{"formula": "Si–N bond cleavage by H2O, aided by H2PO4⁻(aq), in the Si(NH2)2(OH)-NHSiH3 cluster model of silicon nitride", "case": "associative pathway, 3 additional explicit waters, etchant concentration 1 mol/L", "xc": "ωB97M-V/SMD//B3LYP-D4", "remark": "this method missed its lab check", "Gibbs energy of the seventh transition state relative to the separated reactants (H transfer, 25 °C) [kJ/mol]": -1.9, "ΔG(INT7) vs. separated reactants (adduct, 25 °C) [kJ/mol]": -15.9, "Gibbs energy of the eighth transition state relative to the separated reactants (Si-N breaks, 25 °C) [kJ/mol]": -4.3, "product-complex free energy at 25 °C, referenced to the free reactants [kJ/mol]": -57.2}
{"formula": "breaking of the Si-N bond of the SiN_x model cluster Si(NH2)3-NHSi(NH2)3 by the HF/H3O⁺ pair in water", "case": "microsolvated by 3 additional H2O, c(preassociated etchant) = 1 mol/L, associative path", "xc": "PBE0-D3(BJ)/SMD//B3LYP-D4", "remark": "this method missed its lab check", "Gibbs energy of the seventh transition state relative to the separated reactants (H transfer, 25 °C) [kJ/mol]": -122.7, "ΔG(INT7) vs. separated reactants (adduct, 25 °C) [kJ/mol]": -131.8, "Gibbs energy of the eighth transition state relative to the separated reactants (Si-N breaks, 25 °C) [kJ/mol]": -113.5, "product-complex free energy at 25 °C, referenced to the free reactants [kJ/mol]": -169.2}